Calculated properties

DFT-r2SCAN gives Cu-site vanadium in wurtz-stannite Cu2HgSiS4 (on 1 of 8 sublattice sites) a net magnetic moment of the simulation cell (spin only) of 2.074 Bohr magnetons and a largest single-site spin moment (m_max) of 2.315 Bohr magnetons.

DFT-r2SCAN gives Si-site Pt (PtSi) (site 1 of 2) in two-layer pseudowollastonite (CaSiO3) (on 1 of 6 sublattice sites) a net magnetic moment of the simulation cell (spin only) of 2 Bohr magnetons and a largest single-site spin moment (m_max) of 0.734 Bohr magnetons.